{"compound": "francium hafnium telluride Fr4HfTe4", "space_group": "I-42m", "method": "DFT-PBEsol", "remark": "doubtful", "m_e* [m₀]": 0.37}